Within r2SCAN, the LaPd$_4$B(10-12) surface in P6/mmm is found to have a surface energy per unit area of 1.40 J m-2.

Within r2SCAN, the Zr$_2$WRe$_3$(10-17) surface in R-3m is found to have a surface energy per unit area of 3.01 J m-2.